Computed values

compound & symmetry & system & theory & remark & result \\
\hline
γ-InSe & - & tantalum interstitial ($\mathrm{Ta_{i}}$) & r²SCAN+rVV10 & the spin is unsure; a lower state may be missing & local magnetic moment on the Ta atom in charge state +1, within its PAW sphere 1.15 μB \\
CaF2 & Fm-3m & interstitial Ta & r²SCAN & the spin is unsure; a lower state may be missing; this charge state isn't settled & local magnetic moment on the Ta atom in charge state +4, within its PAW sphere 0.74 μB; local magnetic moment on the Ta atom in charge state +3, within its PAW sphere 1.41 μB; local magnetic moment on the Ta atom in charge state +2, within its PAW sphere 0.68 μB; local magnetic moment on the Ta atom in charge state 0, within its PAW sphere 1.56 μB; local magnetic moment on the Ta atom in charge state -1, within its PAW sphere 1.14 μB \\